crystal & symmetry & case & method & remark & result \\
\hline
ordered Mg0.125Cd0.5Zn0.375S & No. 8 & Vac(S)[0] defect (site 8 of 8), 32-atom cell & HSE06 hybrid DFT & - & average outward displacement of the defect's nearest neighbors -0.098 Å; maximum host-atom displacement Δr_max 0.693 Å \\
SrMg2O3 & Immm & - & r2SCAN meta-GGA & - & bulk modulus 125 GPa \\
Co6 Ge5 Mn6 W1 & No. 189 & middle pair & DFT (PBEsol) & doubtful: the cell, or its vacuum, may be too small for this result & net μ_spin per cell 24.94 μB; E_int of the pair (< 0 for attraction) -0.049 eV \\
ordered In0.75Ga0.25P0.75Sb0.25 & No. 38 & - & DFT-LDA & - & formation energy from the elements -0.2 eV per atom \\
Co1 O6 Sr3 Zn1 & No. 167 & Al(Zn) defect, 1 in 4 & HSE06 hybrid DFT & - & largest local spin magnetic moment μ_spin 1.052 μB \\
ZnGa2SSe3 & P1 & neutral Se vacancy (site 2 of 3), 35-atom cell, from the pure elements & vdW-DF & doubtful: it includes the strain energy of another functional's geometry & formation enthalpy 2.0 eV \\
Au1 S2 Sc1 Se1 Sn1 & No. 63 & (010) surface, 21.0 Å film & DFT (PBEsol) & - & IP 4.7 eV \\
Ce1 Li2 N2 & No. 164 & (10-11) surface, 8.0 Å film & N12 & - & electron affinity 1.9 eV \\
Mg1 Ni2 Si2 & - & film with its surfaces parallel to the (100) planes, about 11 Å thick (on the ordered crystal's own axes), with Sc for the outermost Mg & DFT (PBEsol) & - & vacuum work function 4.6 eV \\
BeSnPAs & I212121 & - & r2SCAN meta-GGA & - & cell parameter a 5.512 Å; b-axis lattice constant 5.517 Å; c-axis length 11.07 Å \\
magnesium tungsten oxide (MgWO4) & No. 15 & 2D slab, 1 layer & r²SCAN+D3(BJ) & - & IP 8.8 eV \\
KNa2Cu3P2 & R-3m & neutral P vacancy, 32-atom cell, from the pure elements & DFT (PBEsol) & - & formation enthalpy 2.9 eV \\
Al1 Au1 S2 & No. 15 & - & DFT (PBEsol) & - & atomic volume 19 Å³/atom \\
β-molybdenum digermanide & No. 139 & Al(Ge) defect, 1 in 18 & HSE06 hybrid DFT & - & N(E) within ~0.4 eV of E_F 0.200 states/eV per atom \\
Ag6 Sn1 Zn6 & No. 12 & Cd(Ag) defect (site 3 of 3), 1 in 12 & MACE-MPA-0 (machine-learned potential) & - & substitution energy 0.1 eV \\
Ta3Mo & Immm & - & r2SCAN meta-GGA & - & atomic volume 17 Å³/atom \\
Ag2 In1 Sr2 & No. 15 & (100) surface, 10.3 Å film & HSE06 hybrid DFT & - & vacuum work function 2.5 eV \\
Ge1 Si4 Sn1 & No. 156 & Ga(Ge) defect (next to 1 Ge and 3 Si), 1 in 6 & r2SCAN meta-GGA & - & cell parameter a 3.987 Å; c-axis length 19.83 Å; mean distance between the dopant and its 4 nearest neighbours 2.415 Å; relative variation of the volume per atom -0.132 % \\
Hf2 O12 Y4 Zr1 & No. 1 & - & r²SCAN-L & - & computed band gap E_g 4.6 eV \\
CoAgCu6 & P4/mmm & neutral Co-on-Cu antisite (next to 4 Co and 8 Cu), 32-atom cell, from the pure elements & BEEF-vdW & doubtful: it includes the strain energy of another functional's geometry & formation enthalpy 0.1 eV \\
Co1 Mo1 Rh2 & No. 139 & - & PET-OMat-S (machine-learned potential) & - & arithmetic mean of the Voigt and Reuss shear moduli 123.4 GPa; isotropic Young's modulus in the Voigt–Reuss–Hill (VRH) scheme 311.6 GPa; second-order elastic constant C11 316.3 GPa; second-order elastic constant C12 164.1 GPa; second-order elastic constant C13 165.7 GPa; second-order elastic constant C33 348.0 GPa \\
Bi1 O1 S1 & No. 139 & (100) surface, 3.9 Å film & HSE06 hybrid DFT & - & IP 5.7 eV \\
Bi1 In1 Pd2 Ti2 & No. 122 & (110) surface, 4.4 Å film & r2SCAN meta-GGA & - & average nearest-neighbour interatomic distance 2.563 Å; film thickness (nucleus to nucleus) 2.844 Å; minimum distance between any two atoms 2.430 Å \\
Pd4 Ti3 & No. 148 & - & r²SCAN+SOC & - & N(E) within ~0.4 eV of E_F 0.971 states/eV per atom \\